Simulation summary

beta-CdC₂O₄ was studied in an optimally tuned hybrid (PBE-based, with a spin-orbit correction), where its calculated energy difference ΔE_g between the smallest direct and fundamental band gaps using the optimally tuned (OT) hybrid equals 0.08 eV. ZrNF in #14 was studied in an optimally tuned hybrid (PBE-based, with a spin-orbit correction), where its calculated energy difference ΔE_g between the smallest direct and fundamental band gaps using the optimally tuned (OT) hybrid equals 0.45 eV. Within an optimally tuned hybrid (PBE-based, with a spin-orbit correction), LuZnGaO4 in R3m is found to have a calculated energy difference ΔE_g between the smallest direct and fundamental band gaps using the optimally tuned (OT) hybrid of 0.05 eV. Within an optimally tuned hybrid (PBE-based, with a spin-orbit correction), cubic pyrochlore Ca₂Ta₂O₇ is found to have a calculated energy difference ΔE_g between the smallest direct and fundamental band gaps using the optimally tuned (OT) hybrid of 0.00 eV. Within an optimally tuned hybrid (PBE-based, with a spin-orbit correction), AgCdInSe₃ in #20 is found to have a calculated energy difference ΔE_g between the smallest direct and fundamental band gaps using the optimally tuned (OT) hybrid of 0.00 eV. Within an optimally tuned hybrid (PBE-based, with a spin-orbit correction), GaAl₃N₄ in #8 is found to have a calculated energy difference ΔE_g between the smallest direct and fundamental band gaps using the optimally tuned (OT) hybrid of 0.00 eV. CaScO(BO3) in Pnma was studied in an optimally tuned hybrid (PBE-based), where its calculated energy difference ΔE_g between the smallest direct and fundamental band gaps using the optimally tuned (OT) hybrid equals 0.00 eV, its tuned SR EXX fraction equals 27.5 % and its spatial spread of the Wannier orbital on which the hybrid functional is tuned equals 1.10 Å². BaYAgTe₃ in #63 was studied in an optimally tuned hybrid (PBE-based, with a spin-orbit correction), where its calculated energy difference ΔE_g between the smallest direct and fundamental band gaps using the optimally tuned (OT) hybrid equals 0.39 eV. Within an optimally tuned hybrid (PBE-based, with a spin-orbit correction), BaGa(BO₃)F₂ in #190 is found to have a calculated energy difference ΔE_g between the smallest direct and fundamental band gaps using the optimally tuned (OT) hybrid of 0.27 eV. LiMgAlH₆ in #150 was studied in an optimally tuned hybrid (PBE-based), where its calculated energy difference ΔE_g between the smallest direct and fundamental band gaps using the optimally tuned (OT) hybrid equals 0.23 eV, its tuned SR EXX fraction equals 44.6 % and its spatial spread of the Wannier orbital on which the hybrid functional is tuned equals 1.16 Å². Within an optimally tuned hybrid (PBE-based, with a spin-orbit correction), Zr₃TiO₈ in #42 is found to have a calculated energy difference ΔE_g between the smallest direct and fundamental band gaps using the optimally tuned (OT) hybrid of 0.07 eV. Within an optimally tuned hybrid (PBE-based, with a spin-orbit correction), Sn(OH)Cl in #2 is found to have a calculated energy difference ΔE_g between the smallest direct and fundamental band gaps using the optimally tuned (OT) hybrid of 0.08 eV. Ruddlesden-Popper Ba₂ZrO₄ was studied in an optimally tuned hybrid (PBE-based, with a spin-orbit correction), where its calculated energy difference ΔE_g between the smallest direct and fundamental band gaps using the optimally tuned (OT) hybrid equals 0.16 eV. Within an optimally tuned hybrid (PBE-based), CaCo₂O₄ in #62 is found to have a calculated energy difference ΔE_g between the smallest direct and fundamental band gaps using the optimally tuned (OT) hybrid of 0.01 eV, a tuned SR EXX fraction of 5.1 % and a spatial spread of the Wannier orbital on which the hybrid functional is tuned of 1.82 Å². Within an optimally tuned hybrid (PBE-based, with a spin-orbit correction), PbNb₂O₆ in #15 is found to have a calculated energy difference ΔE_g between the smallest direct and fundamental band gaps using the optimally tuned (OT) hybrid of 0.02 eV. zinc-blende AlSb was studied in an optimally tuned hybrid (PBE-based, with a spin-orbit correction), where its calculated energy difference ΔE_g between the smallest direct and fundamental band gaps using the optimally tuned (OT) hybrid equals 0.45 eV. Ba₄Nb₂WO₁₂ in #160 was studied in an optimally tuned hybrid (PBE-based, with a spin-orbit correction), where its calculated energy difference ΔE_g between the smallest direct and fundamental band gaps using the optimally tuned (OT) hybrid equals 0.00 eV. HgZnO2 in R-3m was studied in an optimally tuned hybrid (PBE-based, with a spin-orbit correction), where its calculated energy difference ΔE_g between the smallest direct and fundamental band gaps using the optimally tuned (OT) hybrid equals 0.07 eV. MgHgSi₂P₄ in #82 was studied in an optimally tuned hybrid (PBE-based, with a spin-orbit correction), where its calculated energy difference ΔE_g between the smallest direct and fundamental band gaps using the optimally tuned (OT) hybrid equals 0.03 eV. K₂BaSnTe₄ in #121 was studied in an optimally tuned hybrid (PBE-based, with a spin-orbit correction), where its calculated energy difference ΔE_g between the smallest direct and fundamental band gaps using the optimally tuned (OT) hybrid equals 0.06 eV. Within an optimally tuned hybrid (PBE-based, with a spin-orbit correction), In₆WO₁₂ in #148 is found to have a calculated energy difference ΔE_g between the smallest direct and fundamental band gaps using the optimally tuned (OT) hybrid of 0.00 eV. Sc₂O₂S in #194 was studied in an optimally tuned hybrid (PBE-based), where its calculated energy difference ΔE_g between the smallest direct and fundamental band gaps using the optimally tuned (OT) hybrid equals 0.55 eV, its tuned SR EXX fraction equals 31.3 % and its spatial spread of the Wannier orbital on which the hybrid functional is tuned equals 2.12 Å². RbLa2Ti2NbO10 in P4mm was studied in an optimally tuned hybrid (PBE-based, with a spin-orbit correction), where its calculated energy difference ΔE_g between the smallest direct and fundamental band gaps using the optimally tuned (OT) hybrid equals 0.04 eV. cubic SrTiO₃ in #221 was studied in an optimally tuned hybrid (PBE-based, with a spin-orbit correction), where its calculated energy difference ΔE_g between the smallest direct and fundamental band gaps using the optimally tuned (OT) hybrid equals 0.34 eV.